Computed values

At the r2SCAN+rVV10 level, NbSe2Cl2 (C2/m) shows a ρ_calc of 4.57 g/cc, a formation energy with respect to competing phases of -8 meV per atom and a cohesive energy of 4.12 eV/atom.
According to r2SCAN+rVV10, Ac2CdTe4 (Fd-3m) has a ρ_calc of 6.12 g/cc, a formation energy with respect to competing phases of 145 meV per atom and a cohesive energy of 4.09 eV/atom.
According to r2SCAN+U, V4MgO5 (I4/m, no. 87) has a ρ_calc of 5.15 g/cc and a formation energy with respect to competing phases of 10 meV per atom.
According to DFT-r2SCAN, AgNaO (I4/mmm, no. 139) has a ρ_calc of 4.77 g/cc, a formation energy with respect to competing phases of -37 meV per atom and a cohesive energy of 3.17 eV/atom.
According to r2SCAN+U+rVV10, NiLiO2 (P-1, no. 2) has a ρ_calc of 4.96 g/cc and a formation energy with respect to competing phases of 19 meV per atom. As measured, NiLiO2 (layered, R-3m) has a density of 4.8 g/cm³ (theoretical (crystallographic) density).
According to DFT-PBE, B1 NaCl has a ρ_calc of 2.10 g/cc, a formation energy with respect to competing phases of -657 meV per atom and a cohesive energy of 3.10 eV/atom. Experimentally, it has a density of 2.16 g/cm³ (halite, 298 K) and a cohesive energy of 3.3 eV per atom (per NaCl pair, from experimental lattice energy, ionization energy and electron affinity).
According to DFT-r2SCAN, Co8FeMn3Si4 (Pm-3m, no. 221) has a ρ_calc of 7.66 g/cc, a formation energy with respect to competing phases of -2 meV per atom, a cohesive energy of 4.91 eV/atom and a N(EF) of 0.22 per eV per atom.
According to r2SCAN+U, CrPdRbF6 (Amm2, no. 38) has a ρ_calc of 4.13 g/cc.
At the DFT-PBE level, Sn3Li7 (P21/m, no. 11) shows a ρ_calc of 3.66 g/cc, a formation energy with respect to competing phases of 1 meV per atom, a cohesive energy of 2.48 eV/atom and a N(EF) of 0.17 per eV per atom. As measured, Sn3Li7 (P21/m) has a density of 3.67 g/cm³ (monoclinic, from lattice constants).
At the r2SCAN+rVV10 level, AgLiO2 (P21/m, no. 11) shows a ρ_calc of 5.26 g/cc, a formation energy with respect to competing phases of 81 meV per atom and a cohesive energy of 3.47 eV/atom.
According to r2SCAN+U, V2LiO4 (C2/m, no. 12) has a ρ_calc of 3.90 g/cc and a formation energy with respect to competing phases of 87 meV per atom.
At the DFT-PBE level, Ti2SbS (P63/mmc, no. 194) shows a ρ_calc of 5.80 g/cc, a formation energy with respect to competing phases of 24 meV per atom, a cohesive energy of 5.05 eV/atom and a N(EF) of 0.61 per eV per atom.
At the DFT-r2SCAN level, IrLaC2 (P41, no. 76) shows a ρ_calc of 9.68 g/cc, a cohesive energy of 6.99 eV/atom and a N(EF) of 0.15 per eV per atom.
According to DFT-r2SCAN, Cs2Te3 (Cmc21, no. 36) has a ρ_calc of 4.58 g/cc, a formation energy with respect to competing phases of -25 meV per atom and a cohesive energy of 2.56 eV/atom.
According to r2SCAN+rVV10, SbClF8 (P-1, no. 2) has a ρ_calc of 3.67 g/cc, a formation energy with respect to competing phases of -46 meV per atom and a cohesive energy of 2.93 eV/atom. When it is measured, the density is 3.28 g/cm³ (single crystal, X-ray density, X-ray diffraction).
At the DFT-r2SCAN level, Na2CuF4 (P21/c) shows a ρ_calc of 3.66 g/cc, a formation energy with respect to competing phases of -16 meV per atom and a cohesive energy of 3.88 eV/atom.